crystal	space group	method	remark	energy of formation [eV/atom]
La1 Lu1 O3	P21/m, No. 11	PW91	doubtful: it includes the strain energy of another functional's geometry	-3.53
NiCu7	C2/m	PBEsol	-	0.00
Au1 Cl6 Li5	C2/m, No. 12	PBE	doubtful: it includes the strain energy of another functional's geometry	-1.50
Al6 As1 P5	Cm, No. 8	PBE	-	-0.33
B5 N6 Sc1	Cm, No. 8	rev-vdW-DF2	-	-1.28
Hg2 Mg1 N2	P-3m1, No. 164	PBE	-	0.64
stannite Cu2CoSnS4	-	r2SCAN	doubtful: it includes the strain energy of another functional's geometry	-0.48
As3 Ga2 In4 Sb3	C2, No. 5	PBE	doubtful: it includes the strain energy of another functional's geometry	-0.19
Au3 Bi2	P-3m1, No. 164	PET-OMAD-S (machine-learned potential)	doubtful: it relaxed to a cell whose proportions differ from the given one's by over 8%	0.02
Li2 Mn3 Ni1 O8	R-3m, No. 166	r2SCAN	not the ground state; doubtful: it includes the strain energy of another functional's geometry	-2.03
ordered Ta0.5Nb0.5	Cmmm, No. 65	LDA	-	0.00
Co2 Ge3 Pt4	Amm2, No. 38	PBE	-	-0.25
Al1 La2 Mn1 O6	P4/mmm, No. 123	LDA	-	-3.32
Hf3Si3N8	P31c	PET-OMAD-S (machine-learned potential)	-	-1.31
N5 Sc4 Y1	R-3m, No. 166	PBE	doubtful: it includes the strain energy of another functional's geometry	-1.86
Nb1 P3 Ta2	P3m1, No. 156	PBEsol	-	-0.12
Fe1 O3 Zr1	R-3, No. 148	PBEsol	not the ground state	-2.35
Nb1 S1 Te1	R3m, No. 160	PBEsol	-	-0.79
Br5 Cs3 Zn1	I4/mcm, No. 140	SevenNet-0 (machine-learned potential)	-	-1.66
Ta5NbRu6	C2/m	rSCAN	doubtful: it includes the strain energy of another functional's geometry	-0.34
ZrHf3Si4	Pmm2	PBE	-	-0.48
Ba2 O6 Pb1 Sn1	P4/mmm, No. 123	PBE	doubtful: it includes the strain energy of another functional's geometry	-1.95
AuAg2Cu2In7	P2	PBEsol	-	-0.03
Al1 B2 P3	P3m1, No. 156	PBE	doubtful: it includes the strain energy of another functional's geometry	-0.26